We ran HSE06 on r2SCAN geometries on beta-Ga$_2$O$_3$ (C2/m) containing 1.6×10²¹ tantalum atoms per cubic centimeter in place of 4.17% of its gallium atoms (neutral dopant in a periodic supercell, site coordinated by 6 O, undoped r2SCAN lattice parameters, C$_s$ site symmetry, without SOC) (remark: this method missed its lab check) and found that its calculated bandgap shift of the undoped host with the same number of added electrons and a uniform compensating background is -0.168 eV, its upward shift of the absorption onset energy (pristine host, same electron density, uniform neutralising background) is 1.290 eV, its optical effective mass m*$_{opt}$ of the dopant-free host with as many extra electrons and a uniform neutralizing background is 0.450 m0 and its unscreened plasma energy ħω_p of the undoped host at the same electron density in jellium is 2.20 eV.

We ran HSE06 on r2SCAN+rVV10 geometries on 2H-MoS2 (P63/mmc) with P on 1.56% of the S sites (5.8×10²⁰ cm⁻³) (bulk layered crystal, periodic array of neutral dopants, at the undoped r2SCAN+rVV10 lattice, no spin-orbit coupling) (remark: this method missed its lab check) and found that its calculated band gap change of the undoped host at the same hole concentration in a jellium background is -0.048 eV, its m*$_h$,opt of the undoped host at matched carrier density with jellium compensation is 0.764 m0 and its unscreened plasma energy E$_p$ of the host crystal with the same hole density compensated by jellium instead of dopant ions is 1.02 eV.

When InAs (F-43m) with Ca on 3.12% of the In sites (5.6×10²⁰ cm⁻³) (periodic array of neutral dopants, at the undoped r2SCAN+rVV10 lattice, no spin-orbit coupling) is calculated with DFT (r2SCAN) (remark: the same calculation in HSE06 missed its lab check), the calculated band gap change of the undoped host at the same hole concentration in a jellium background is 0.010 eV, the optical bandgap increase of the undoped host with as many holes in a homogeneous neutralizing background is 0.405 eV, the m*$_h$,opt of the undoped host at matched carrier density with jellium compensation is 0.476 m0 and the unscreened plasma energy E$_p$ of the host crystal with the same hole density compensated by jellium instead of dopant ions is 1.27 eV.

When wurtzite CdS (P6₃mc) in which 1.39% of the S sites hold Cl, a dopant density of 2.8×10²⁰ cm⁻³ (periodically arranged neutral impurities, cell dimensions from r2SCAN+rVV10 for the undoped crystal, no spin-orbit interaction) is calculated with DFT (r2SCAN) (remark: the same calculation in HSE06 missed its lab check), the calculated bandgap shift of the undoped host with the same number of added electrons and a uniform compensating background is -0.008 eV, the upward shift of the absorption onset energy (pristine host, same electron density, uniform neutralising background) is 0.762 eV, the optical effective mass m*$_{opt}$ of the dopant-free host with as many extra electrons and a uniform neutralizing background is 0.304 m0 and the unscreened plasma energy ħω_p of the undoped host at the same electron density in jellium is 1.12 eV.